DFT results

low-density amorphous InGaZnO₄ (mass density 4.75 g/cm³) containing an O_i defect (site relaxing to an O–O peroxide dimer in the 0 charge state, with neighbors Zn at 2.01 Å and In at 2.25 Å on one end, Ga at 1.90 Å and In at 2.27 Å on the other) was studied in HISS (remark: a learned potential made the glass; not checked against measurements, and a related check on crystals missed; a single hole may be bound too weakly; one site in one model; includes a lasting rearrangement of the glass; a lower form of another sort isn't counted), where its effective correlation energy U equals -0.73 eV.

the gas-phase reaction GaMe2(O2CH) → GaHMe2 + CO2 was studied in transition-state theory on CCSD(T)//PBE0-D3(BJ) (remark: not checked against measurements), where its log10 k_uni (s⁻¹) in the high-pressure limit at 200 °C equals -4.0, its log10 k_uni (s⁻¹) in the high-pressure limit at 300 °C equals -0.9 and its log10 k_uni (s⁻¹) in the high-pressure limit at 400 °C equals 1.3.

Within r2SCAN meta-GGA, interstitial H near the SiO₂/4H-SiC interfaces on both polar faces (1.1 Å into the amorphous SiO2 from interface 2, the C face, (000-1), of 4H-SiC against SiO2, bonded to 1 O at charge +1, bonded to 1 O at charge -1, Fermi level at the VBM of 4H-SiC, against H2 molecules) (remark: one site in one model; probably a metastable form; not checked against measurements) is found to have a formation energy of the 0 charge state of 1.59 eV.

A C atom (in a molecule with no bond to the surface; bonded to H, 2 C and Ru; C-C 1.42 Å, C-Ru 2.22 Å; one of 6 alike) of intact adsorbed (benzene)(1,3-cyclohexadiene)ruthenium on amorphous SiO₂ with 4.1 OH groups/nm² (coverage = 0.69/nm2) was studied in HSE06 ΔSCF on r2SCAN+rVV10 geometries (remark: its lab check passed, but had no case like this; one small patch, and a learned potential made the glass; the surface is metastable, as it has a lower form), where its C 1s binding energy (referenced to the vacuum level of the adsorbate-free surface, calibrated to one measured line) equals 290.24 eV.

A vacancy of N in β-Si3N4 (P63/m) (on the N site with 3 Si neighbours at a mean 1.73 Å, net spin 1 μB at charge +2 and 0 μB at charge +1) was studied in r2SCAN meta-GGA (remark: one charge is never the lowest (negative U); one charge would lose its carrier to a band; such energies were too low in their lab check), where its vertical PL energy, conduction band electron captured by the defect at q = +2 equals 3.96 eV and its vertical photoionisation energy for hole release from charge state +2 equals 1.03 eV.

Within scalar-relativistic r2SCAN, an isolated pair of neutral Te and W atoms (lowest electronic state found, spin-unrestricted) is found to have a ⟨S²⟩ at 0.9 Å of 0.00, a ⟨S²⟩ at 1 Å of 0.00, a ⟨S²⟩ at 1.1 Å of 0.00, a ⟨S²⟩ at 1.2 Å of 0.00, a ⟨S²⟩ at 1.3 Å of 0.00 and a ⟨S²⟩ at 1.4 Å of 2.01.

Within detailed balance with unit sticking on r2SCAN+rVV10//rev-vdW-DF2, PH3 adsorbed on Al/Ir-terminated IrAl(110) (remark: the same calculation in rev-vdW-DF2 missed its lab check on binding energies) is found to have a log₁₀ of the desorption rate coefficient in s⁻¹ at 200 °C of -5.2, a log₁₀ of the desorption rate coefficient in s⁻¹ at 300 °C of -1.6 and a log₁₀ of the desorption rate coefficient in s⁻¹ at 400 °C of 0.9.

Within RPBE//rev-vdW-DF2, the reaction Al(N(CH3)2)(EtCp)* → Al(EtCp)* + N(CH3)2* on Al-terminated RuAl(100) is found to have an Ea from the adsorbed reactant of 0.57 eV.

Within scalar-relativistic r2SCAN, a free pair of neutral germanium and cadmium atoms (lowest-lying electronic state obtained) is found to have an ε_HOMO(R = 1.4 Å) of -5.74 eV, an ε_HOMO(R = 1.5 Å) of -5.60 eV, an ε_HOMO(R = 1.6 Å) of -5.46 eV, an ε_HOMO(R = 1.8 Å) of -5.20 eV, an ε_HOMO(R = 2 Å) of -4.98 eV and an ε_HOMO(R = 2.2 Å) of -4.78 eV.

Within HSE06+rVV10 on r2SCAN+rVV10 geometries, one Mo atom on free-standing monolayer 1H-WS2 with O in place of one S of the upper face (remark: the same calculation in r2SCAN+rVV10 missed its lab check; a lower state that displaces an atom of the sheet isn't counted) is found to have an adsorption energy at the most stable site, relative to the isolated atom (positive = bound) of 1.52 eV and a ΔE at the most stable site, relative to an adatom on the defect-free sheet of -0.72 eV.

the gas-phase dissociation Ni(OH)(acac)⁺ → Ni(acac) + OH⁺ (acac: acetylacetonato) was studied in ωB97M-V//ωB97X-D3(BJ) (remark: not checked against measurements; a ground state's spin is unsure; spin-contaminated), where its energy of dissociation at 0 K equals 8.03 eV.

Within DFT (PBEsol), Zr substituting for Ni at the Σ5 (310)[001] symmetric tilt grain boundary in NiAl with the CsCl structure (one solute per 0.78 nm² of boundary area) (remark: not checked against measurements) is found to have a Rice-Wang change in cleavage work per impurity atom (negative when embrittling), impurity at its minimum-energy site on either cleaved surface of -0.58 eV.

the reaction RuCl2(CO)* → RuCl(CO)* + Cl* on Ru/Si-terminated CsCl-type RuSi(110) was studied in harmonic transition-state theory on optB88-vdW//rev-vdW-DF2 (remark: the same calculation in rev-vdW-DF2 missed its lab check on barriers; the saddle has no imaginary mode on a rigid slab), where its log10 k_fwd (s⁻¹) at 200 °C equals 11.2, its log10 k_fwd (s⁻¹) at 300 °C equals 11.5, its log10 k_fwd (s⁻¹) at 400 °C equals 11.7 and its log10(k_rev/s⁻¹) at 300 °C, per site at unit coverages equals 11.6.

AlN:La (25 cat%), layered hexagonal structure with the layers fixed flat (relaxed lattice parameters and positions (zero stress), one Al₃₆La₁₂N₄₈ SQS, no configurational averaging) was studied in DFT-LDA (remark: not checked against measurements), where its energy difference from the wurtzite phase, E − E_wurtzite equals 271.8 meV per formula unit.

Within r2SCAN+rVV10 on rescaled rev-vdW-DF2 geometries, C in place of one Ni atom 1.7 Å below the ferromagnetic Ni(100) surface (C relaxes off the site) (remark: the same calculation in rev-vdW-DF2 missed its lab check on pure metals) is found to have an E_sub (C vs. CH₄(g) − 2 H₂(g), Ni vs. FM solid Ni) of 2.11 eV and an energy of the impurity at this site relative to the same kind of site 5.2 Å deep (negative means more stable here) of -1.45 eV.

The etch step *Ga + *OH + HF(g) → *Ga-F + H2O(g) (HF turning OH into H2O) on hydroxylated β-Ga2O3(010), with 5.8 terminal OH and 5.8 bridging OH per nm² (lateral cell size: 1.37 nm²) was studied in RPBE//r2SCAN+rVV10 (remark: not checked against measurements), where its reactant adsorption energy (negative if bound) equals -0.54 eV, its ΔE_rxn with reactants and products at infinite separation equals -0.17 eV, its ΔE_rxn (separated reactants → separated products, best site found) equals -0.51 eV and its energy change on forming the adsorbed products from the separated reactants equals -0.64 eV.

Within HSE06 hybrid DFT, wurtzite AlN with Ca on 8.33% of the cation sites and Zr on 8.33% of the cation sites (stress-free, one quasi-random Al40Ca4Zr4N48 cell) is found to have a static k value perpendicular to the c-axis at fixed strain of 8.89 and an εzz (static, z ∥ c) at constant strain of 11.24.

a free-standing (100) film of 4 cation layers cut from antipolar orthorhombic (Pbca) HfO2 (indexed on a 10.0 × 5.2 × 5.0 Å cell, bare) was studied in LDA on r2SCAN+rVV10 geometries (remark: not checked against measurements; it may have no barrier to the lower form; only metastable), where its specific surface energy (mean of both faces) equals 2.2 J/m^2, its excess energy over the monoclinic bulk crystal (space group P21/c) equals 916.5 meV per cation and its vacuum-level difference ΔE_vac between the two sides (absolute value) equals 0.00 eV.

gaseous AlCl(OiPr)⁺ (singlet, rearranged, cation of: chloro(isopropoxo)aluminium) was studied in ωB97X-D3(BJ), where its r(Al-Cl) equals 2.010 Å and its r(Al-O) equals 1.663 Å.

A Ge interstitial defect in diamond cubic silicon (Fd3̄m) (lowest formation energy configuration for each q) was studied in r2SCAN meta-GGA, where its V_rel (q = +2, EF = VBM) equals 16.2 Å³, its relaxation volume at charge +2, Fermi level at the bottom of the conduction band equals 10.5 Å³, its linear strain dependence of the formation energy under in-plane biaxial tension on (001), defect charge +2, Fermi level pinned at the valence band edge equals -124 meV/% and its strain sensitivity of the charged-state formation energy at the VBM, q = +2, uniaxial tensile stress along [110], signed per unit tensile strain equals -58 meV/%.

Within ωB97M-V/SMD//B3LYP-D4, aqueous-phase Si–Ge bond scission by HF + H₃O⁺ in the SiGe model cluster SiH₂(GeH₃)-GeH₃ (with 3 extra waters treated explicitly, 1 mol L⁻¹ preassembled etchant, direct pathway involving no adduct) (remark: this method missed its lab check) is found to have a G(reactant complex) − G(separated reactants) at 25 °C of 28.3 kJ/mol, a free energy of activation for Si–F bond formation with Si–Ge bond cleavage and 3 hydrogen transfers at 25 °C, measured from the isolated reactants of 125.0 kJ/mol and a free energy of the product complex with respect to the isolated reactants at 25 °C of -39.4 kJ/mol.

Platinum displaced off-center from the zirconium lattice site in ZrSi₂ (zirconium disilicide) (Cmcm) was studied in RPBE (remark: not checked against measurements), where its E_f − E_f,min for Pt sites, Zr-rich limit bounded by zero native defect formation energy equals 3.81 eV, its E_f − E_f,min for Pt sites, Si-rich limit bounded by zero native defect formation energy equals 0.00 eV and its ΔEf relative to the most stable Pt site (midpoint chemical potentials) equals 1.59 eV.

Within HSE06 (relaxed in HSE06), the interstitial O₂ molecule in In₂O₃ (amorphous) (site next to a void, relaxing at q = 0 to triplet O₂ with no O–metal bonds) (remark: a learned potential made the glass; not checked against measurements, and a related check on crystals missed; one site in one model) is found to have an Ec − ε(-2/0) of 0.54 eV, an Ec − ε(-1/0) of 0.74 eV and an Ec − ε(-2/-1) of 0.34 eV.

an unsupported (010) nanosheet comprising 6 cationic layers of m-ZrO₂ (P21/c) (surface loading of 1 HCl for every 27 Å² of each face) was studied in one-shot HSE06 on r2SCAN+rVV10 orbitals and geometries (remark: not checked against measurements; sensitive to the arrangement of H), where its Δ(E_vac − E_VBM) relative to the bare film (bulk VBM, mean of the two faces) equals 0.29 eV.

The reaction Si-OH + H2 → Si-H + H2O of one molecule with one Si-OH bond in non-crystalline SiO₂ with 1 mol of OH per 6 mol of Si (simulation cell Si₃₆O₇₅H₆) (at one 1.62 Å bond picked as typical, with the attacked Si bonded to 4 O, and the leaving O to 1 H and 1 Si at an angle of 124° to the bond, at the transition state) was studied in r2SCAN+rVV10 (remark: the glass is a bond-switching model), where its imaginary frequency ωi of the unstable mode in an otherwise rigid glass equals 1211 cm-1, its distance of the departing oxygen atom from the attacked silicon atom equals 1.81 Å, its distance from the molecule-derived attacking H to the attacked Si site equals 1.72 Å, its d(H_attacking–H_transferred) equals 1.11 Å and its O(leaving)–H(transferred) distance equals 1.14 Å.

the reaction of H₃PO₄ with SiF₃–OSi(OH)F₂ (model compound for SiO₂) that cleaves the Si–O linkage in aqueous solution (3 added explicit waters, c(etchant) = 1 mol/L, associative path instead of the lowest path located) was studied in r2SCAN-D4/SMD//B3LYP-D4 (remark: this method missed its lab check; the vibrations don't confirm a saddle), where its Δ‡G at 25 °C (greatest increase from the reactants or any preceding local minimum) equals 60.7 kJ/mol.

the gas-phase reaction SnH2F2 → SnHF2 + H was studied in a collision-limit estimate on ωB97M(2)//PBE0-D3(BJ) (remark: not checked against measurements), where its log10 of an upper bound on the high-pressure rate constant in s⁻¹ at 200 °C equals -16.9, its log10 of an upper bound on the high-pressure rate constant in s⁻¹ at 300 °C equals -11.0 and its log10 of an upper bound on the high-pressure rate constant in s⁻¹ at 400 °C equals -6.8.

Within RPBE//rev-vdW-DF2, the reaction CH3O* → CH3* + O* on Al-terminated Al3Ta(110) (remark: a structure isn't fully relaxed) is found to have an Ea from the adsorbed reactant of 1.53 eV.

Within HISS, interstitial H in amorphous In-Ga-Zn-O with an In:Ga:Zn atomic ratio of 1:3:6 (model 5 (154 atoms/cell), Fermi level at EC, reservoir ½H₂) (remark: a learned potential made the glass; not checked against measurements; includes a lasting rearrangement of the glass) is found to have a formation energy at the energetically preferred site for a hydroxyl beside a pair of trapped electrons, net charge -1 of -0.01 eV.

Within rev-vdW-DF2, HfBr₄ (hafnium tetrabromide) (C2/c) (remark: not checked against measurements; has imaginary modes) is found to have a formation energy from the elements (from solid Hf and Br₂ gas) of -1.6 eV/atom.

Within r2SCAN meta-GGA, a vacancy on the Al sublattice in Al₃Ti (titanium trialuminide) (I4/mmm) (Al site, Wyckoff position 4d, Al3Ti-type (D0_22)) is found to have a relaxation volume V_rel calculated with a supercell of 256 lattice sites of -2.1 Å³ and a shortest vacancy–Al distance of 2.67 Å.

Within harmonic transition-state theory on r2SCAN+rVV10//rev-vdW-DF2, Si₂H₆(ads) → 2 SiH₃(ads) on Mo(110) with 7.1 preadsorbed F atoms per nm² (periodic surface cell of 1.12 square nanometres) (remark: the same calculation in rev-vdW-DF2 missed its lab check on clean surfaces' barriers; the layer rearranges into a higher form than its reference, and a lower one may exist; an adsorbate has partly split; an adsorbed state may be short-lived; it may split as it lands; further bonds break past the saddle) is found to have a log10 k_fwd (s⁻¹) at 200 °C of 8.8, a log10 k_fwd (s⁻¹) at 300 °C of 9.5 and a log10 k_fwd (s⁻¹) at 400 °C of 10.0.